Calculated properties

Q: What does DFT-r2SCAN give for tetragonal InCu2BS4 [I-4]?
A: The maximum eigenvalue of the hole effective-mass tensor is 1.52 m0, the splitting between the top two valence bands at the VBM is 0.84 eV, the minimum splitting between the top two valence bands near the VBM is 0.00 eV and the splitting between the spin-up and spin-down valence band maxima is 0.00 eV.

Task: estimate the DFT-r2SCAN result for rhombohedral Sc4TeS2 [R-3m].
Answer: ΔE_f -1.55 eV atom⁻¹

Task: estimate the DFT-r2SCAN result for triclinic Ga7CoCu8O16 [P1].
Answer: mean atomic volume 11.7 Å³ per atom

Q: What does DFT-r2SCAN give for the (010) surface of YAgAl2 [Cmcm] (slab: large)?
A: The H2O adsorption energy (r2SCAN) is -0.77 eV, the NH3 adsorption energy (r2SCAN) is -0.95 eV and the H2O adsorption energy minus NH3 adsorption energy with the r2SCAN meta-GGA functional is 0.188 eV.